Computed values

RbCoGe3O8 (C2, #5) by PBE+U => formation energy -1.96 eV per atom